First-principles data

| Formula | Space group | System | Theory | Remark | Result |
|---|---|---|---|---|---|
| CNH₂* → CNH* + H* on the Si-terminated tetragonal WSi₂(112) surface | - | - | RPBE//rev-vdW-DF2 | not checked against measurements; the surface itself rearranges | reaction energy with each species adsorbed separately -0.09 eV |
| reaction acac* → CH3C(O)CHC(CH2)O* + H* on Si-terminated NiSi2(111) | - | acac: acetylacetonate | rev-vdW-DF2 | this method missed its lab check | forward barrier E_a,fwd, referenced to the adsorbed reactant 0.56 eV |
| C54-TiSi₂(111), Si-terminated: cyclo[CH(SiH₃)CHCHCHCH]* → cyclo[CH(SiH₂)CHCHCHCH]* + H* | - | - | r²SCAN+rVV10//rev-vdW-DF2 | not checked against measurements | reaction energy with each species adsorbed separately -0.38 eV |
| W(110) bearing 3.5 terrace F per nm² | - | etch step *WOF + *F → WOF2(g) (the W is an adatom, and takes F from the terrace), cell area 1.13 nm² | RPBE//r²SCAN+rVV10 | not checked against measurements; a structure isn't fully relaxed; its electronic state is in doubt; the open-shell product is less sure | effective activation energy E_a,eff (largest uphill climb from any state to a later one, desorption included) 3.97 eV |
| amorphous indium gallium oxide with an atomic In:Ga ratio of 3:1 | - | In atom (bonded to 5 O; 3.20 Å from the defect) at an O vacancy holding one H (charge +1; as H on metal; the missing O was bonded to 4 In; nearest metals In at 2.0 Å, In at 2.4 Å, In at 2.5 Å, In at 2.6 Å and In at 3.2 Å) | DFT-r2SCAN | not checked against measurements; a learned potential made the glass; without the cell's charged background, about 0.2 eV higher per unit of positive charge; with the core hole its sign may differ | initial-state chemical shift of the In 1s binding energy from its mean in the defect-free film 0.04 eV; initial-state In 1s core-level binding energy shift relative to the same atom in the defect-free structure 0.00 eV |
| Si (silicon) | - | boron at an interstitial site (Bᵢ), charge +1, C3v symmetry, local vibrational mode: the only one | HSE06 at r²SCAN's lattice | - | harmonic frequency calculated in the 64-atom host supercell with one k-point 748 cm^-1 |
| SiO₂ on Si₀.₇₅Ge₀.₂₅(110) with the in-plane lattice parameter of the Si₀.₇₅Ge₀.₂₅ fixed to that of Si | - | Si dangling bond (backed by three Si, a centre of the Pb family) near the interface, 0.9 Å into the Si0.75Ge0.25 from interface 1, total charge 0, reaction: Si• + HF → Si-F + H | HISS | one path at one site in one model; the released atom ends up bonded, not free; not checked against measurements | ΔE_IS vs. DB⁰ + HF(g) 0.10 eV; saddle-point energy relative to the neutral dangling bond and HF at infinite separation 1.29 eV; final-state energy, E_FS, with the bare neutral dangling bond and HF in the gas phase as the energy zero 0.04 eV; E(separated products) − E(separated reactants) 0.23 eV |
| reaction Ti(CH3CH(CH3)O)4(NH2)* → Ti(CH3CH(CH3)O)4* + NH2* on N/Ti-terminated TiN(100) | - | - | rev-vdW-DF2 | this method puts whole depositions too far uphill | reaction energy with each species adsorbed separately 0.42 eV |
| gaseous TiCl(OH) | - | name: chloro(hydroxo)titanium | ωB97X-D3(BJ) | - | zero-point energy correction 0.374 eV |
| underdense amorphous InGaZnO₄ of density 5.24 g/cm³ | - | O atom (neighbours Ga at 1.86 Å (which has 4 O), Ga at 1.86 Å (4 O), In at 2.11 Å (5 O)), melt-quench model no. 1, without defects, 1 eV smearing, energy calibration from the experimental ZnO peak position | r²SCAN with a full core hole | such values missed their lab check; a learned potential made the glass | oxygen K-edge XAS onset (0.25 Mb cross-section threshold) 532.41 eV; O K-edge XAS centroid (528–548 eV) 538.71 eV; O K-edge XAS peak position (1st of 2 peaks) 534.5 eV; O K-edge absorption peak energy (2nd of 2 peaks) 538.2 eV |
| the gas-phase reaction W(PF3)5 → W(PF3)4 + PF3 | - | - | PBE0-D3(BJ) | this method missed its lab check | DH_298 (bond dissociation enthalpy) 198.6 kJ/mol; reaction entropy ΔS_r (298 K, 1 bar) 156 J/(mol K) |
| CoSi2 | Fm-3m | free-standing 1.01 nm diameter [110] nanowire, 24 atoms per repeat, as Co8Si16 | PBEsol on rescaled r²SCAN geometries | this method missed its lab check on elements' work functions; run without spin, though it may be magnetic | work function 4.71 eV |